Relaxed structures from a DFT study of the gas-phase protolysis Hf(CH3O)4 + HI → Hf(CH3O)3I + CH3OH

They can include metastable forms and fragments. Learned potentials proposed many of the starting structures.

The products' complex (4 C, 13 H, 1 Hf, 1 I and 4 O atoms, singlet), relaxed in ωB97X-D3(BJ):
23
pbc="F F F"
Hf 0.523 -0.201 0.328
C -0.575 2.672 -0.408
H -1.054 2.716 0.587
H -1.366 2.75 -1.175
H 0.088 3.549 -0.51
O 0.156 1.486 -0.573
C 1.445 -0.261 -2.847
H 0.416 -0.628 -2.954
H 1.458 0.831 -2.977
H 2.09 -0.754 -3.589
O 1.863 -0.616 -1.521
C -0.508 0.287 3.391
H -0.911 1.294 3.596
H -1.218 -0.458 3.791
H 0.452 0.179 3.924
O -0.324 0.102 2.018
C -1.713 -2.423 -0.234
H -2.194 -2.238 0.743
H -2.449 -2.199 -1.027
H -1.46 -3.496 -0.297
O -0.563 -1.641 -0.393
I 3.047 -0.528 1.487
H 2.797 -0.421 -1.362
